Calculated properties

Co1 Ni1 Pd1 Pt3 Si6 (Pm, #6) by PBEsol -> enthalpy of formation -0.61 eV atom⁻¹